- hexagonal cadmium sulfide, -2% [11-20] uniaxial strain: GLLB-SC calculated smallest direct gap 2.311 eV; vs observed: unstrained CdS (wurtzite, P63mc): band gap = 2.45 eV (direct)
- β-tungsten, (001) in-plane biaxial strain of +0.75%: r²SCAN density of states within about 0.2 eV of the Fermi level 0.290 states/eV per atom, energy relative to the unstrained cell 4.018 meV/atom, mean in-plane stress, positive in tension 5.186 GPa